Computed values

Mg7S5SeTe (space group R3m) by r2SCAN meta-GGA => directionally averaged hole effective mass (harmonic mean) 0.482 m₀
bismuth vanadium tetraoxide (space group #63) by optPBE-vdW => directionally averaged hole effective mass (harmonic mean) 1.783 m₀, median of the energy distribution of optical transitions 5.679 eV
Li2TlAsS4 (space group #121), (100)-plane biaxial strain: +0.5% by SCAN (remark: doubtful) => directionally averaged hole effective mass (harmonic mean) 0.554 m₀
SnMgSeTe (space group #186) by GLLB-SC => directionally averaged hole effective mass (harmonic mean) 0.512 m₀
PbCd2SeTe2 (space group #156) by SCAN+rVV10 => directionally averaged hole effective mass (harmonic mean) 0.319 m₀
BaSr2S3 (space group #15) by TASK => directionally averaged hole effective mass (harmonic mean) 0.669 m₀
InAl3SbAs3 (space group #156) by TM => directionally averaged hole effective mass (harmonic mean) 0.246 m₀
CuFeBr2I2 (space group #1), (001)-plane biaxial strain: +1% by r2SCAN+rVV10 (remark: doubtful) => directionally averaged hole effective mass (harmonic mean) 1.897 m₀
stannite MgCu2SnS4 by DFT (PBEsol) => directionally averaged hole effective mass (harmonic mean) 0.252 m₀
C2H6N10O2 (space group #2) by r2SCAN meta-GGA (remark: doubtful) => directionally averaged hole effective mass (harmonic mean) 4.795 m₀
RbIF6 (space group #166) by AM05 => directionally averaged hole effective mass (harmonic mean) 4.022 m₀
CClN (space group #107), at a pressure of 1.5 GPa by r2SCAN+D3(BJ) => directionally averaged hole effective mass (harmonic mean) 1.335 m₀
LaAuO2 (space group #58), (010)-plane biaxial strain: +1% by HLE17 => directionally averaged hole effective mass (harmonic mean) 1.305 m₀
Cs2CdPbO4 (space group #1) by DFT (PBEsol) (remark: doubtful) => directionally averaged hole effective mass (harmonic mean) 2.608 m₀
MgSc2SnO6 (space group #187) by r2SCAN meta-GGA => directionally averaged hole effective mass (harmonic mean) 1.461 m₀
Ba2UCdO6 (space group #225) by mBJ (remark: doubtful) => directionally averaged hole effective mass (harmonic mean) 1.200 m₀